Calculated properties

crystal	symmetry	system	theory	remark	result
interstitial Cl in amorphous Ga-Zn oxide (Ga:Zn = 2:1)	-	at a site where it rests at charge -1 as a chloride ion, with Cl bonded to Zn at 2.29 Å, Ga at 2.42 Å, Fermi level at the conduction band minimum, against ½Cl2	DD-PBE0	a learned potential made the glass; not checked against measurements; one site in one model	formation energy (charge -1) -1.71 eV
HfO2	Pca21	B on O's site, on the 4a site with 3 Hf + 1 O neighbours at a mean 2.21 Å, in the growth that favours it most, with chemical potentials relative to the elements of -1.57 eV for B and -5.64 eV for O	r2SCAN with HSE06 band edges	not checked against measurements	formation energy with Fermi level at valence band top (charge -2) 14.18 eV; formation energy with Fermi level at valence band top (charge -3) 18.47 eV
gas-phase SiH₄ activation by Ru(CO)₃ through oxidative addition to yield RuH(SiH₃)(CO)₃	-	-	ωB97X-D3(BJ)	-	Hirshfeld charge on the Ru in the product 0.18 e
gaseous SiMe3(SH)	-	name: trimethyl(sulfanyl)silane	r2SCAN-D4//ωB97X-D3(BJ)	not checked against measurements	vertical ionization energy 8.99 eV; adiabatic ionization energy 8.81 eV
gas-phase reaction Si(iPr)(NMe2)3 → Si(NMe2)3 + iPr	-	-	ωB97M(2)//PBE0-D3(BJ)	-	bond dissociation enthalpy at 298 K 362.0 kJ/mol
6-atom Sn cluster supported on α-cristobalite SiO₂(101) with a single-silanol density of 4.9 nm⁻²	-	lowest form found, unreacted with the surface	rev-vdW-DF2	the same calculation in r2SCAN+rVV10 missed its lab check	binding energy per atom against isolated adatoms (positive if bound) 2.05 eV; energy to detach one atom as an isolated adatom 2.85 eV; energy to split into adsorbed clusters of 4 and 2 atoms 3.44 eV; energy to split into adsorbed clusters of 3 and 3 atoms 4.08 eV
pristine Ru(0001)	-	band of the skeletal bend at Mo bonded to five F and three Ru (mixed with the skeletal bend at Ru bonded to F and 9 Ru; Ru-F stretch of F bonded to Mo and Ru; 5 modes per cell) at the reacting site after the step MoF6 → MoF5* + F*, 1.0 nm² cell	r2SCAN+rVV10	such values missed their lab check in r2SCAN+rVV10; the product may have lower forms	harmonic wavenumber of the band's lowest mode 317 cm-1; harmonic wavenumber of the band's highest mode 392 cm-1
gas-phase reaction MnI(CO)5 → MnI(CO)4 + CO	-	-	ωB97M-V//PBE0-D3(BJ)	this method missed its lab check	bond dissociation enthalpy at 298 K 120.4 kJ/mol; Gibbs energy of reaction at 298 K and 1 bar 70 kJ/mol; Gibbs energy of reaction at 500 K and 1 bar 35 kJ/mol; Gibbs energy of reaction at 700 K and 1 bar 1 kJ/mol
(101)-oriented TiO₂/HfO₂ superlattice in the rutile structure	-	1 and 1 cation planes in turn, stress-free, space group Pc, the ideal rutile cell's axes	PBEsol	the same calculation in r2SCAN+rVV10 missed its lab check; the cell is polar, so this may be a frozen ferroelectric's response; undoped rutile TiO2 comes out much too soft	soft-mode frequency along a 207 cm-1; soft-mode frequency along b 201 cm-1; soft-mode frequency along c 207 cm-1; soft-mode share of the ionic permittivity along a 0.59; soft-mode share of the ionic permittivity along b 0.58; soft-mode share of the ionic permittivity along c 0.18
an isolated pair of neutral B and As atoms	-	lowest electronic state found, spin-unrestricted	scalar-relativistic MP2	unlike r2SCAN's	net number of unpaired spins (0.1 Å apart) 2; net number of unpaired spins (1.6 Å apart) 0.00
monoclinic (P21/c) ZrO2 with Y on 6.25% of the cation sites and compensating vacancies on 1.56% of the O sites, with the dopants filling adjacent cation planes in turn, normal to the polar phase's c axis	-	stress-free, Zr30Y2O63 cell	LDA	-	shortest edge of the pseudocubic cell 5.116 Å; middle edge of the pseudocubic cell 5.186 Å; longest edge of the pseudocubic cell 5.265 Å
substitutional Sn on the Ta site in amorphous TaC	-	mean over sites	RPBE on r2SCAN geometries	not checked against measurements; a learned potential made the glass; some hops don't start from their lowest state; sites were chosen for an easy hop of the host's atom	binding energy to a neighbouring Ta vacancy (positive if they attract) 0.83 eV
yttrium–gold neutral-atom pair in isolation	-	lowest electronic state found, classical scattering by the repulsive part of the potential, by centre-of-mass energy	scalar-relativistic MP2	not checked against measurements	momentum-transfer cross section (at 100 eV) 5.15 Å²
Zr3Cu4Si6	I4/mmm	r2SCAN structure	r2SCAN + spin-orbit coupling	-	product ρλ of resistivity and mean free path (constant mean free path, along a) 19.1 ×10⁻¹⁶ Ω m²; product ρλ of resistivity and mean free path (constant mean free path, along c) 52.5 ×10⁻¹⁶ Ω m²; product ρλ of resistivity and mean free path (constant mean free path, from the conductivity's mean over directions) 24.2 ×10⁻¹⁶ Ω m²
amorphous In2O3	-	H atom (of a hydroxyl; nearest O at 0.996 and 1.80 Å; its O has In at 2.25 Å (which has 5 O), In at 2.30 Å (6 O), In at 2.35 Å (6 O)) at interstitial H (charge +1; as a hydroxyl; nearest metals In at 2.6 Å, In at 2.6 Å, In at 2.9 Å, In at 3.0 Å and In at 3.2 Å)	r2SCAN	such values missed their lab check, which had only other elements; a learned potential made the glass	quadrupole coupling C_Q of ²H 0.207 MHz; field-gradient asymmetry η 0.07
gas-phase reaction In(OEt)3 + NH3 → In(NH2)(OEt)2 + EtOH	-	-	transition-state theory on PBE0-D3(BJ)	not checked against measurements; the saddle lies below the separated products; the reactants first form a complex; the barrier from the reactants' complex may be much higher	log10 of the rate per molecule in s⁻¹ under 100 Pa of the co-reactant (200 °C) 6.6; log10 of the rate per molecule in s⁻¹ under 100 Pa of the co-reactant (300 °C) 5.9; log10 of the rate per molecule in s⁻¹ under 100 Pa of the co-reactant (400 °C) 5.3
the reaction Hf(N(CH3)2)(NH)* + H* → Hf(NH)* + HN(CH3)2* on Hf/N-terminated HfN(100)	-	-	rev-vdW-DF2	this method puts whole depositions too far uphill; the program warned about an electronic state	reaction energy (each species adsorbed separately) 1.51 eV
gaseous ZnMe(dmae)	-	name: (2-dimethylaminoethoxo)(methyl)zinc	B2GP-PLYP-D3(BJ)//ωB97X-D3(BJ)	not checked against measurements	vertical ionization energy 8.81 eV; adiabatic ionization energy (the cation is rearranged) 7.67 eV
amorphous In-Ga-Zn oxide (In:Ga:Zn = 2:1:1)	-	O atom (bonded to 3 In at 2.04 to 2.14 Å), defect-free, quenched sample 3	LAK on r2SCAN geometries	such values missed their lab check; a learned potential made the glass	quadrupole coupling C_Q of ¹⁷O 3.77 MHz
non-crystalline In-Ga oxide of metal composition In:Ga = 1:2	-	Ga atom (neighbours O at 1.81, 1.84, 1.88 and 1.89 Å; nearest metal In at 3.01 Å; 1.97 Å from the defect) at an O vacancy (charge +1; the missing O was bonded to 3 Ga; nearest metals Ga at 1.9 Å, Ga at 2.0 Å, Ga at 2.5 Å, In at 3.2 Å and Ga at 3.3 Å)	LAK on r2SCAN geometries	not checked against measurements; a learned potential made the glass; it may ionize in a larger cell; the isotropic part lacks core polarization; this form is never the stable one in HSE06	isotropic ⁶⁹Ga hyperfine coupling 102 MHz; principal ⁶⁹Ga hyperfine value (smallest in size) 96.0 MHz; principal ⁶⁹Ga hyperfine value (middle in size) 97.0 MHz; principal ⁶⁹Ga hyperfine value (largest in size) 114 MHz
fourth transition state in the aqueous cleavage of the Si-N bond of SiH2(NH2)-NHSiH3 (a cluster model of hydrogen-rich nitride or polysilazane) by F⁻	-	3 further explicit waters, etchant at 1 mol/L, associative path; at this point: H transfer	B3LYP-D4/C-PCM	-	Si-N distance (bond to the leaving group) 1.961 Å; magnitude of the imaginary frequency 949 cm-1
AlMe3 adsorbed on fluorinated anatase TiO2(101), with 5.2 terminal F and 5.2 bridging F per nm²	-	coverage 0.86 per nm², intact	r2SCAN+rVV10	not checked against measurements; the gap nearly closes, so it's sensitive to the cell and method; counts from the monomer, though the vapour can be largely dimers; at best metastable, as a reacted form is lower in r2SCAN+rVV10	adsorption energy (negative if bound) -0.86 eV
polar orthorhombic (Pca21) Hf₀.₅Zr₀.₅O₂ with Si on 6.25% of the cation sites	-	clamped to the polar phase's (001) plane at +1% biaxial strain, in its own lowest orientation, one quasi-random Hf15Zr15Si2O64 cell	r2SCAN+rVV10	not checked against measurements	shortest edge of the pseudocubic cell 5.000 Å; middle edge of the pseudocubic cell 5.073 Å; longest edge of the pseudocubic cell 5.347 Å
gas-phase dissociative ionization e⁻ + RuEt(CO) → Ru(CO)⁺ + C2H5 + 2 e⁻	-	-	ωB97M-V//ωB97X-D3(BJ)	not checked against measurements	thermochemical threshold energy at 0 K 9.81 eV
manganese at the coincidence-lattice interface of molybdenum (110) with the oxygen-terminated (0001) face of α-quartz SiO₂	-	one solute atom per 1.19 nm², matched at 17:6 surface cells, rotated by 4.7°, SiO2 strained by -0.9% and -4.3%	RPBE	not checked against measurements; an idealized interface, with no sites tried inside the SiO2; the partner has distorted	segregation energy from a substitutional site in bulk Mo (negative if bound) (most stable site) -0.70 eV
a-Si₃N₄ surface bearing 4.3 NH₂ groups and 4.3 NH groups per nm²	-	reaction N-H* + benzaldehyde → N-(benzaldehyde·H)*, 1.16 nm² cell	rev-vdW-DF2//r2SCAN+rVV10	not checked against measurements; its edge-sharing tetrahedra may be unusually reactive; one patch of a glass that a learned potential made; the slab has a lower form	reaction energy (from the separated reactants to the adsorbed products) -0.88 eV
Cu₂O(100) surface bearing 5.6 bridging OH groups per nm², representing the native oxide of copper	-	reaction [C6H6N]* + MoCl5 → Cl* + [C6H6N]MoCl4 at a full inhibitor layer of aniline (bound by aniline + OH* → C6H6N* + H2O; 4.2 per nm²), less one molecule per cell,, 1.43 nm² cell	r2SCAN+rVV10	not checked against measurements	reaction energy (from the separated reactants to the adsorbed products) -1.04 eV; reaction energy (from the separated reactants to the separated products) -0.46 eV
F/W(100) (bcc) with one F adatom per cell	-	161 Å² surface cell	r2SCAN + Boltzmann transport	this method missed its lab check; the bare face reconstructs in this cell	diffuseness 1 - p of electron scattering (share of drift momentum lost, 0 if specular) 0.560; added resistivity times thickness per surface of a thick film 10.89 μΩ cm nm; diffuse-scattering cross-section per defect 21.4 Å²; rise in resistivity times thickness over the clean surface's, scaled to one defect per nm² 4.16 μΩ cm nm
gaseous TaEtF4	-	-	PBE0-D3(BJ)	-	Ta-C distance (centre to ligand) 2.123 Å; shortest Ta-F distance (centre to ligand) 1.852 Å; longest Ta-F distance (centre to ligand) 1.878 Å; intrinsic atomic orbital charge on the central Ta 2.08 e; Bader charge on the central Ta 3.01 e
AcBbA BcCaB-stacked α-In₂Se₃ bilayer with the fourfold-coordinated sides facing inward	-	at -4% biaxial strain, sites lettered from the bottom, anions in capitals	HSE06-D3(BJ) on r2SCAN+rVV10 geometries	not checked against measurements; a layer's own planes slip at some shifts, so it may keep its form only by symmetry	electrostatic potential step (vacuum above minus below) -8.1 mV
Mg-Hf co-doped wurtzite AlN with 16.7% Mg and 16.7% Hf on the cation sites	-	(0001) film at +2% biaxial strain, one quasi-random Al32Mg8Hf8N48 cell	r2SCAN	the same calculation in r2SCAN+rVV10 missed its lab check	electromechanical coupling kt² 29.5 %
tetragonal TiSrO₃	I4/mcm, tetragonal	V_{Ti} center, charge -3, spin 1/2, about C1 symmetry, nucleus: O with 2 Ti at 1.88 to 2.05 Å and 2 Sr at 2.58 to 2.60 Å, 2.79 Å from the atom with the most spin	r2SCAN on HSE06 geometries	this charge is never the stable one; some of the distortion may be the host's own	quadrupole coupling eQVzz/h of ¹⁷O -1.34 MHz; net spin on the atom (in its Voronoi cell) 0.018 electrons